Simulation summary

r2SCAN predicts that the (101) facet of Cs₂Te₃ in Pnma has a surface energy σ of 0.13 J/m^2.

r2SCAN predicts that the (112̄0) facet of Tb₇MnBr₁₂ in R3̄ has a surface energy σ of 0.17 J/m^2.